First-principles data

NaCuNi3O8 [P6_3/mmc, no. 194]
functional: r2SCAN+U
net spin moment: 0.0 μB per atom

Cu5Ga3 [Pmm2], (100) surface
functional: GGA-PBEsol
surface formation energy: 1.3 J/m^2

Co4Al3Ge [Im-3m, no. 229], double counting: fixed, kelvin: 600
functional: r2SCAN+DMFT at 600 K with a fixed double counting, paramagnetic
DMFT bandgap E_g in the PM phase: 0.0 eV

Cu2MnWTe5 [P-42_1m, no. 113]
functional: r2SCAN+rVV10
bulk modulus B_0: 24 GPa

BaSb2Te4(0001) surface [R-3m, no. 166]
functional: r²SCAN
ionisation energy: 5.6 eV

Fe2Co4GaSi(112) surface [P4/mmm, no. 123]
functional: r²SCAN
work function φ: 4.7 eV

NbCuSiSb [Cmcm, no. 63]
functional: r2SCAN+rVV10
ρ: 7.70 g/cm3
formation energy with respect to competing phases: 71 meV/atom
crystal binding energy relative to isolated atoms: 4.96 eV/atom
density of states at the Fermi energy: 0.21 per eV per atom

Ta3Ir3Bi2 [P2_1/m, no. 11]
functional: r2SCAN+rVV10
net spin moment: 0.0 μB per atom

V2NiH6 [I4/mmm, no. 139]
functional: a learned potential, on a structure that the potential relaxed and DFT didn't
equilibrium volume V_0 from ML force field relaxation only (no DFT relaxation): 5.97 Å³ per atom
MLFF formation energy E_form of the MLFF-optimised structure without DFT re-optimisation: 0.059 eV/atom
ΔE_MLIP vs. competing phases (MLIP-relaxed, not DFT-relaxed): 218 meV/atom

SrO2 (strontium peroxide) [Cmmm, no. 65]
functional: r²SCAN
net spin moment: 0.0 μB per atom

Nb5Si3 [P63/mcm]
functional: r²SCAN
net spin moment: 0.0 μB per atom

CoNi6Zn [Fm-3m, no. 225]
functional: GGA-PBEsol
volume: 11 Å³ per atom

alpha-SnS [Pnma]
functional: r2SCAN+rVV10
G: 22 GPa
Young's modulus of elasticity: 54 GPa
experiment: shear modulus 14.5 GPa (ultrasonic pulse echo), Young's modulus 39.6 GPa (ultrasonic pulse echo)

Cu2NiCl6 [C2/m, no. 12]
functional: r2SCAN+U
net spin moment: 0.0 μB per atom

ordered K0.5Li0.5O [C2/m, no. 12]
functional: HSE
calculated band gap E_g: 4.5 eV

Pb2Sb [P-3m1, no. 164], without spin polarization
functional: r2SCAN+rVV10
G: 13.5 GPa
Young's modulus of elasticity: 36.5 GPa